Computed values

Bi<sub>2</sub>NbCaO<sub>8</sub> (Cmmm), (010)-oriented surface, 3.6 Å slab by DFT-PBEsol -> workfunction 5.57 eV
Ba2N (R-3m), (10-11) surface, 6.7 Å film by DFT (LDA) -> workfunction 2.29 eV
Tc<sub>2</sub>P<sub>3</sub> (C2/m), (100)-oriented surface, 15.3 Å slab by DFT-PBEsol -> workfunction 5.11 eV
Ti5In4, (110) film, about 7 Å thick, with Al for the outermost In by DFT (r2SCAN) (remark: doubtful) -> workfunction 4.28 eV